Computed values

Task: estimate the PBEsol on HSE06 geometries result for a defect pair of a nitrogen monovacancy and gallium incorporated on the aluminum sublattice in w-AlN (charge +2, spin 1/2, about Cs symmetry, nucleus: Al with 3 N at 1.82 Å, 3.63 Å from the atom with the most spin) (remark: the isotropic part lacks core polarization).
Answer: isotropic hyperfine parameter a for ²⁷Al -1.93 MHz and axial part b of the aluminum-27 hyperfine interaction (A∥ = A_iso + 2b) 2.28 MHz